Computed values

1. nitrogen vacancy near the interface of (11̄00)-oriented GaN with SiO₂, 1.7 Å into the GaN from interface 1, at a site bonded to 4 Ga: HISS (remark: one site in one model; the defect moves or rebonds away from this site; includes a wider rearrangement of the stack; the same calculation in HSE06 missed its lab check) U_eff (q = 0) -1.05 eV
2. Si (silicon) (Fd3̄m), Ti_i at the undissociated 60° dislocation core, Burgers vector 1/2⟨110⟩, line along ⟨110⟩, glide plane (111), core structure: glide set, with a 5/7 ring and its core atoms paired along the line, one defect per 15.4 Å of line: HSE06 on r2SCAN geometries (remark: the same calculation in r2SCAN missed its lab check) defect–dislocation binding energy for q = +1, positive for attraction 0.29 eV
3. the reaction Al(CH3CH(CH2)CH3)Br2* → Al(CH3CH(CH2)CH3)Br* + Br* on Al-terminated D023-ZrAl3(110): rev-vdW-DF2 (remark: this method missed its lab check) activation energy from the adsorbed reactant 0.03 eV, apparent activation energy relative to the gas-phase reactant -2.16 eV
4. F-43m GaP host with aluminum incorporated at 3.12% of the gallium lattice positions (7.7×10²⁰ cm⁻³), periodic array of neutral dopants, at the undoped r2SCAN lattice, no spin-orbit coupling: TASK on r2SCAN geometries (remark: not checked against measurements) CB velocity ratio (doped/undoped, corrected for zone folding, at the EF expected for 1 e⁻ per dopant) 0.99, conduction-band unfolding weight at the nominal Fermi energy for one electron per impurity 98 %, fraction of conduction-band weight on aluminum at the level one electron per dopant would fill to 1.0 %, percentage contribution of the replaced atom to the undoped conduction band, at the level it would fill to if each dopant gave one electron 1.9 %
5. amorphous In-Zn-O with In:Zn = 1:2, O atom (bonded to 1 In and 3 Zn; to 1 In and 2 Zn without the defect; 2.28 Å from the defect) at interstitial H (charge -1; as H on metal; nearest metals Zn at 1.6 Å, In at 1.9 Å, Zn at 2.1 Å, Zn at 2.6 Å and Zn at 3.2 Å): r2SCAN meta-GGA (remark: not checked against measurements; a learned potential made the glass; usually not the lowest form at this charge; without the cell's charged background, about 0.2 eV higher per unit of positive charge; with the core hole its sign may differ) O 1s BE shift (initial state only) vs. mean O BE of the defect-free film -0.30 eV, initial-state contribution to the O 1s binding energy shift, referenced to the same atom with no defect present 0.01 eV
6. gaseous Si(NCO)2, name: bis(isocyanato)silicon: binary-encounter-Bethe (BEB) theory on Hartree-Fock orbitals with an ωB97M-V threshold (remark: this method missed its lab check) maximum total ionisation cross section by electron impact 10.6 Å²
7. missing arsenic atom near the interface of In₀.₅Ga₀.₅P coherently grown on GaAs(001), 4.9 Å into the GaAs from interface 1, at a site bonded to 4 Ga: HSE06 hybrid DFT (remark: one site in one model; this method missed its lab check) isotropic Ga-69 hyperfine coupling constant of the atom with the largest spin density, charge state +2 484.3 MHz
8. hydroxylated α-Al2O3(0001), with 15.3 bridging OH per nm², reaction O-H* + (O)2Ta(NtBu)(NEt2)* → (O)3Ta(NtBu)* + HNEt2 (later ligand exchange; following O-H* + Ta(NtBu)(NEt2)3 → O-Ta(NtBu)(NEt2)2* + HNEt2 and then O-H* + O-Ta(NtBu)(NEt2)2* → (O)2Ta(NtBu)(NEt2)* + HNEt2; the grafted Ta is bonded to two O and one OH of the surface), 1.37 nm² cell: rev-vdW-DF2//r2SCAN+rVV10 (remark: r2SCAN+rVV10 missed its lab check on barriers) barrier height ΔE‡ 0.22 eV, activation barrier for the reverse reaction, starting from the adsorbed products 0.68 eV, maximum rise in energy from any state to a later one on the full reaction and desorption profile 1.02 eV